PBE run on Mg5MnSe2Te4 (Cm, monoclinic) finished: energy of formation = -0.86 eV per atom